DFT results

Within DFT (PBE), WCaN₂ (P6₃/mmc) is found to have a net moment of 0.00 μB per atom. Within DD-RSH-CAM with spin-orbit coupling, NaLiTe (P-62m) is found to have a theoretical band gap of 3.66 eV. Within DFT (r2SCAN), OsNbSb (F-43m) is found to have a volume of 19.9 Å³ per atom. YAuSn (R3m) was studied in r2SCAN+rVV10, where its density equals 9.30 g/cm³, its energy above competing phases equals 32 meV/atom, its cohesive energy equals 4.81 eV/atom and its states at Fermi level equals 0.12 per eV per atom. CsLuBiF7 (Cmcm) was studied in HSE06, of the electrons alone, at long wavelengths, where its refractive index equals 1.530 and its birefringence equals 0.017. Within DFT (r2SCAN), Y₂EuS₄ (I-42d) is found to have a theoretical least direct gap of 0.30 eV. Y3NiSi3 (Imm2) was studied in DFT (r2SCAN), where its density equals 4.77 g/cm³, its cohesive energy equals 5.28 eV/atom and its states at Fermi level equals 0.63 per eV per atom. Within DFT (PBE), InRhY (Pnma) is found to have a net moment of 0.00 μB per atom. TaAlP₂N₆ (C2/c) was studied in DFT (r2SCAN), where its theoretical band gap equals 1.93 eV. C40 CrSi2 (P6222) was studied in DFT (r2SCAN), where its shear modulus equals 176 GPa and its Young's modulus equals 416 GPa. In experiments on CrSi2 (P6222), the shear modulus is 147 GPa and the Young's modulus is 347 GPa. CrNa₄SeCl₃ (P4/nmm) was studied in DFT (r2SCAN), where its energy of formation equals -1.63 eV per atom. Within HSEsol, SrLiP (P6₃/mmc) is found to have a theoretical band gap of 1.95 eV.